Computed values

Calculations on the (100) surface of MgLaGa2Al in I-4m2 (6.5 Å film) with LDA yield a density of states within about 0.2 eV of the Fermi level of 0.796 states/eV per atom.
With PBEsol, we obtain for the (110) surface of Ru3B in Cmcm (5.3 Å film) a density of states within about 0.2 eV of the Fermi level of 1.088 states/eV per atom.
With optB88-vdW, we obtain for the (11-20) surface of Ta4ZnGaC2 in P-6m2 (7.7 Å film) a density of states within about 0.2 eV of the Fermi level of 0.539 states/eV per atom.
Calculations on BaSrZn2SiSn(11-20) in No. 156 (6.7 Å thick) with vdW-DF2 yield a density of states within about 0.2 eV of the Fermi level of 0.439 states/eV per atom.
With r²SCAN, we obtain for the (010) surface of TiRuSi in Pnma (3.9 Å film) a density of states within about 0.2 eV of the Fermi level of 0.644 states/eV per atom.
With HSE12s, we obtain for the (11-20) face of niobium palladium sulfide (Nb3PdS6) in No. 148 (11.6 Å thick) a density of states within about 0.2 eV of the Fermi level of 0.251 states/eV per atom.
Calculations on InBNP in No. 8 with OFR2 yield a density of states within about 0.2 eV of the Fermi level of 0.237 states/eV per atom.
Calculations on intermetallic CaPt2In(10-10) in No. 194 (7.9 Å thick) with HSE06 (remark: doubtful) yield a density of states within about 0.2 eV of the Fermi level of 0.343 states/eV per atom.
Calculations on intermetallic Ti3Nb2Al2(0001) in No. 166 (13.3 Å thick) with PBEsol yield a density of states within about 0.2 eV of the Fermi level of 1.183 states/eV per atom.
Calculations on lanthanum zinc silicide (LaZn3Si) in No. 107 with BEEF-vdW yield a density of states within about 0.2 eV of the Fermi level of 0.286 states/eV per atom.
With PBEsol, we obtain for intermetallic LaScGa2(110) in No. 225 (5.0 Å thick) a density of states within about 0.2 eV of the Fermi level of 1.084 states/eV per atom.
Calculations on intermetallic LaPd2Ga2(100) in No. 129 (6.6 Å thick) with PBEsol yield a density of states within about 0.2 eV of the Fermi level of 0.625 states/eV per atom.
Calculations on intermetallic YScCu2Ga2 in No. 164 with r²SCAN yield a density of states within about 0.2 eV of the Fermi level of 0.384 states/eV per atom.
With PBEsol, we obtain for the (101) face of titanium germanide (Ti2Ge) in No. 129 (9.7 Å thick) a density of states within about 0.2 eV of the Fermi level of 1.326 states/eV per atom.
With PBEsol, we obtain for the (11-20) face of scandium hafnium tin carbide (Sc3HfSn2C2) in No. 156 (8.3 Å thick) a density of states within about 0.2 eV of the Fermi level of 0.507 states/eV per atom.
Calculations on intermetallic Ba2Sr6Ca(100) in No. 12 (18.7 Å thick) with HSE06 yield a density of states within about 0.2 eV of the Fermi level of 1.199 states/eV per atom.
With optB88-vdW, we obtain for intermetallic LaY5Al4(101) in No. 123 (10.5 Å thick) (remark: doubtful) a density of states within about 0.2 eV of the Fermi level of 0.961 states/eV per atom.
Calculations on the (001) face of gold tin antimonide (AuSnSb) in No. 198 (6.6 Å thick) with HSE06 (remark: doubtful: the cells may differ in a second way, such as a distortion that only some of them made, so their differences needn't come from the stated change) yield a density of states within about 0.2 eV of the Fermi level of 0.189 states/eV per atom.
With r²SCAN, we obtain for intermetallic YbCuBi(10-10) in No. 186 (11.9 Å thick) (remark: doubtful) a density of states within about 0.2 eV of the Fermi level of 2.613 states/eV per atom.
With PBEsol, we obtain for intermetallic Pd5Ag in No. 123 a density of states within about 0.2 eV of the Fermi level of 1.707 states/eV per atom.
Calculations on intermetallic Ta5W(010) in No. 65 (13.8 Å thick) with r2SCAN+SOC yield a density of states within about 0.2 eV of the Fermi level of 1.209 states/eV per atom.
With LDA, we obtain for the (001) face of calcium chromium nitride (Ca3CrN3) in No. 63 (7.5 Å thick) a density of states within about 0.2 eV of the Fermi level of 0.303 states/eV per atom, a spin polarisation near the Fermi level of 54.49 % and a largest spin moment on one atom of 0.884 μB.
With PBEsol, we obtain for intermetallic Sc3RhCo2(101) in No. 123 (11.8 Å thick) (remark: doubtful) a density of states within about 0.2 eV of the Fermi level of 0.611 states/eV per atom.
Calculations on intermetallic Mg5Rh4Pt(110) in No. 123 (8.7 Å thick) with r²SCAN yield a density of states within about 0.2 eV of the Fermi level of 0.583 states/eV per atom.